DFT results

With r2SCAN, we obtain for Co/CoSi₂(111), Si-terminated, CaF2-type substrate, one adsorbed Co atom per cell (cleavage plane chosen to leave the surface layer 0.77 Å above the adjacent (Co) layer, 147 Å² in-plane cell) an average adsorbate–substrate Co–Co bond length of 2.47 Å and a mean Si–Co bond distance across the interface between added atoms and substrate of 2.24 Å.